Computed values

Calculations on CoPtCu₂ in P2/m, no. 10 with MACE-MPA-0 (machine-learned potential) yield a lowest zone-center optical phonon frequency (negative if imaginary) of 78.12 cm-1.
With DFT-r2SCAN, we obtain for fluorite-type CoSi₂ (pressure: 3 GPa) a lowest zone-center optical phonon frequency (negative if imaginary) of 349.5 cm-1.
With DFT-PBE, we obtain for FeBr₂ in P4₂/mnm, no. 136 (remark: not the ground state) a lowest zone-center optical phonon frequency (negative if imaginary) of 21.39 cm-1.
With PBEsol+D3, we obtain for ordered Cd₀.₇₅Zn₀.₂₅S₀.₇₅Se₀.₂₅ in R3m, no. 160 a lowest zone-center optical phonon frequency (negative if imaginary) of 43.60 cm-1.